Calculated properties

At the r²SCAN level, LaRh<sub>2</sub>SnP [P4/nmm, no. 129] shows a Sn 5s electron count per atom (filled states) of 1.3, a barycentre of the filled part of the Sn 5s band referenced to the Fermi energy of -8.05 eV, a Sn 5p electron count per atom (filled states) of 2.7, a barycentre of the filled part of the Sn 5p band referenced to the Fermi energy of -3.64 eV, a P 3p electron count per atom (filled states) of 3.5 and a barycentre of the filled part of the P 3p band referenced to the Fermi energy of -4.65 eV.
At the r²SCAN level, Li<sub>3</sub>TlPa<sub>4</sub>S<sub>12</sub> [Im-3, no. 204] shows a Tl 6s electron count per atom (filled states) of 1.9, an occupied Tl 6s band center relative to the valence band maximum of -3.12 eV, a Tl 6p electron count per atom (filled states) of 0.7, a Pa 6d electron count per atom (filled states) of 2.7, a Pa 5f electron count per atom (filled states) of 1.7 and an occupied Pa 5f band center relative to the valence band maximum of -1.04 eV.
At the r²SCAN level, HfRu<sub>4</sub>Ga<sub>3</sub> [Pmmm, no. 47] shows a Hf 5d electron count per atom (filled states) of 2.8, a barycentre of the filled part of the Hf 5d band referenced to the Fermi energy of -3.05 eV, a Ru 4d electron count per atom (filled states) of 7.5, a barycentre of the filled part of the Ru 4d band referenced to the Fermi energy of -2.15 eV, a Ga 4s electron count per atom (filled states) of 1.0 and a barycentre of the filled part of the Ga 4s band referenced to the Fermi energy of -7.34 eV.
According to r2SCAN+rVV10, C<sub>14</sub>H<sub>10</sub>N<sub>2</sub>O<sub>5</sub> [P2<sub>1</sub>, no. 4] has a N 2p electron count per atom (filled states) of 2.8 and an occupied N 2p band center relative to the valence band maximum of -6.53 eV.
According to r²SCAN, CeIr<sub>3</sub>B<sub>2</sub> [P6/mmm, no. 191] has a Ce 5d electron count per atom (filled states) of 2.3, a barycentre of the filled part of the Ce 5d band referenced to the Fermi energy of -3.26 eV, a Ce 4f electron count per atom (filled states) of 1.1, a barycentre of the filled part of the Ce 4f band referenced to the Fermi energy of -0.89 eV, an Ir 5d electron count per atom (filled states) of 7.8 and a barycentre of the filled part of the Ir 5d band referenced to the Fermi energy of -3.90 eV.
According to r²SCAN, Li<sub>2</sub>ReH<sub>9</sub> [Cm, no. 8] has a Re 5d electron count per atom (filled states) of 6.1, an occupied Re 5d band center relative to the valence band maximum of -1.76 eV, a H 1s electron count per atom (filled states) of 1.2 and an occupied H 1s band center relative to the valence band maximum of -1.90 eV.
At the r²SCAN level, tetragonal CuRh5Sc2B2 [P4/mbm] shows a Sc 3d electron count per atom (filled states) of 1.7, a barycentre of the filled part of the Sc 3d band referenced to the Fermi energy of -2.89 eV, a Rh 4d electron count per atom (filled states) of 8.3, a barycentre of the filled part of the Rh 4d band referenced to the Fermi energy of -3.04 eV, a Cu 3d electron count per atom (filled states) of 9.7 and a barycentre of the filled part of the Cu 3d band referenced to the Fermi energy of -2.44 eV.
At the r²SCAN level, monoclinic Ir2RhRuLa8 [P2/m] shows a Rh 4d electron count per atom (filled states) of 8.3, a barycentre of the filled part of the Rh 4d band referenced to the Fermi energy of -2.79 eV, an Ir 5d electron count per atom (filled states) of 8.0 and a barycentre of the filled part of the Ir 5d band referenced to the Fermi energy of -2.97 eV.
At the r2SCAN+U+rVV10 level, SrCoI<sub>4</sub> [I4<sub>1</sub>/amd, no. 141] shows a Co 3d electron count per atom (filled states) of 7.4, an occupied Co 3d band center relative to the valence band maximum of -3.53 eV, an I 5p electron count per atom (filled states) of 5.6 and an occupied I 5p band center relative to the valence band maximum of -1.23 eV.
According to r²SCAN, LaPuPd<sub>2</sub>As<sub>2</sub>O<sub>2</sub> [P4mm, no. 99] has a Pu 5f electron count per atom (filled states) of 5.2, a barycentre of the filled part of the Pu 5f band referenced to the Fermi energy of -0.94 eV, a Pd 4d electron count per atom (filled states) of 9.2, a barycentre of the filled part of the Pd 4d band referenced to the Fermi energy of -3.73 eV, an As 4s electron count per atom (filled states) of 1.6 and a barycentre of the filled part of the As 4s band referenced to the Fermi energy of -11.59 eV.
According to r2SCAN+rVV10, Cs2LiAlP2 [Ibam] has a Cs 5p electron count per atom (filled states) of 5.9, an occupied Cs 5p band center relative to the valence band maximum of -9.49 eV, an Al 3p electron count per atom (filled states) of 1.9, a P 3p electron count per atom (filled states) of 4.5 and an occupied P 3p band center relative to the valence band maximum of -1.49 eV.
At the r²SCAN level, La2AgAl3 [P63/mmc] shows an Al 3p electron count per atom (filled states) of 2.1 and a barycentre of the filled part of the Al 3p band referenced to the Fermi energy of -2.47 eV.
At the r2SCAN+U level, CrSn<sub>2</sub>O<sub>5</sub> [P-1, no. 2] shows a Cr 3d electron count per atom (filled states) of 4.3, a barycentre of the filled part of the Cr 3d band referenced to the Fermi energy of -2.46 eV, a Sn 5s electron count per atom (filled states) of 0.7, a barycentre of the filled part of the Sn 5s band referenced to the Fermi energy of -9.35 eV, a Sn 5p electron count per atom (filled states) of 0.9 and a barycentre of the filled part of the Sn 5p band referenced to the Fermi energy of -6.95 eV.
According to r²SCAN, Cu<sub>2</sub>GaAlSe<sub>4</sub> [I-4, no. 82] has a Cu 3d electron count per atom (filled states) of 9.8, an occupied Cu 3d band center relative to the valence band maximum of -1.72 eV, a Ga 4s electron count per atom (filled states) of 1.1, an occupied Ga 4s band center relative to the valence band maximum of -7.90 eV, a Ga 4p electron count per atom (filled states) of 1.7 and an Al 3p electron count per atom (filled states) of 1.6.
At the r2SCAN+U level, Ra<sub>4</sub>LuMn<sub>3</sub>O<sub>12</sub> [R-3m, no. 166] shows an O 2p electron count per atom (filled states) of 5.1 and a barycentre of the filled part of the O 2p band referenced to the Fermi energy of -2.00 eV.
According to r²SCAN, Na3Sc2RhO6 [C2/m] has a Sc 3d electron count per atom (filled states) of 1.2, an occupied Sc 3d band center relative to the valence band maximum of -3.62 eV, a Rh 4d electron count per atom (filled states) of 7.4, an occupied Rh 4d band center relative to the valence band maximum of -2.06 eV, an O 2p electron count per atom (filled states) of 5.1 and an occupied O 2p band center relative to the valence band maximum of -3.18 eV.
According to r2SCAN+rVV10, LiCa<sub>2</sub>AcSe<sub>4</sub> [P2/m, no. 10] has an Ac 6d electron count per atom (filled states) of 1.9, an Ac 5f electron count per atom (filled states) of 0.5, an occupied Ac 5f band center relative to the valence band maximum of -2.27 eV, a Se 4p electron count per atom (filled states) of 5.1 and an occupied Se 4p band center relative to the valence band maximum of -1.47 eV.
According to r²SCAN, KNaSO4 [P-3m1] has a K 3p electron count per atom (filled states) of 6.0, an occupied K 3p band center relative to the valence band maximum of -11.01 eV, a S 3p electron count per atom (filled states) of 1.2, an occupied S 3p band center relative to the valence band maximum of -5.74 eV, an O 2p electron count per atom (filled states) of 5.0 and an occupied O 2p band center relative to the valence band maximum of -2.46 eV.
According to r2SCAN+rVV10, K<sub>4</sub>Au<sub>2</sub>BiAs [Amm2, no. 38] has a K 3p electron count per atom (filled states) of 6.0, an occupied K 3p band center relative to the valence band maximum of -14.77 eV, an Au 5d electron count per atom (filled states) of 9.8, an occupied Au 5d band center relative to the valence band maximum of -3.72 eV, a Bi 6s electron count per atom (filled states) of 1.8 and an occupied Bi 6s band center relative to the valence band maximum of -10.18 eV.
According to r2SCAN+rVV10, C<sub>15</sub>H<sub>11</sub>BrO<sub>3</sub>S [P-1, no. 2] has a S 3p electron count per atom (filled states) of 1.7, an occupied S 3p band center relative to the valence band maximum of -7.41 eV, a Br 4p electron count per atom (filled states) of 4.9 and an occupied Br 4p band center relative to the valence band maximum of -2.55 eV.
At the r²SCAN level, ordered PdSn<sub>0.75</sub>Si<sub>0.25</sub> [Pm, no. 6] shows a Si 3p electron count per atom (filled states) of 2.6 and a barycentre of the filled part of the Si 3p band referenced to the Fermi energy of -3.95 eV.
At the r²SCAN level, Y<sub>3</sub>Zn<sub>4</sub>Ga<sub>4</sub> [Immm, no. 71] shows an Y 4d electron count per atom (filled states) of 2.3, a barycentre of the filled part of the Y 4d band referenced to the Fermi energy of -2.27 eV, a Zn 3d electron count per atom (filled states) of 9.9, a barycentre of the filled part of the Zn 3d band referenced to the Fermi energy of -7.68 eV, a Ga 4s electron count per atom (filled states) of 1.3 and a barycentre of the filled part of the Ga 4s band referenced to the Fermi energy of -6.74 eV.
At the r²SCAN level, LaCuIn<sub>6</sub> [P4/mmm, no. 123] shows a La 5d electron count per atom (filled states) of 2.0, a barycentre of the filled part of the La 5d band referenced to the Fermi energy of -2.25 eV, a La 4f electron count per atom (filled states) of 0.2, a barycentre of the filled part of the La 4f band referenced to the Fermi energy of -1.03 eV, a Cu 3d electron count per atom (filled states) of 9.7 and a barycentre of the filled part of the Cu 3d band referenced to the Fermi energy of -3.49 eV.
At the r2SCAN+rVV10 level, La<sub>4</sub>C<sub>2</sub>Cl<sub>5</sub> [Immm, no. 71] shows a Cl 3p electron count per atom (filled states) of 5.4 and a barycentre of the filled part of the Cl 3p band referenced to the Fermi energy of -5.95 eV.